Calculated properties

As2S3 (P63) (temperature: 600, bands: hse06, doping: 21) was studied in Boltzmann transport at a constant relaxation time (r2SCAN's bands fitted to HSE06's, with spin-orbit coupling), where its peak power factor with holes at 600 K for 10 fs equals 7.1 μW/(cm K²), its peak power factor with holes at 600 K for 10 fs along the best axis equals 9.9 μW/(cm K²) and its ratio of the best axis's peak power factor with holes at 600 K to the worst axis's at that doping equals 1.8.